Computed values

Q: What does r2SCAN+rVV10 give for Pca2₁ HfO2 with 6.25% Gd on cation sites, compensated by vacancies on 1.56% of O sites (lattice-matched to the polar phase's (001) plane under -2% biaxial strain, own minimum-energy orientation, cation disorder from a single Hf30Gd2O63 SQS)?
A: The effective coordination number of gadolinium is 6.3, the mean bond length around Gd is 2.288 angstrom, the effective coordination number of hafnium is 6.6, the mean bond length around Hf is 2.127 angstrom, the effective coordination number of oxygen is 3.4 and the mean bond length around O is 2.131 angstrom.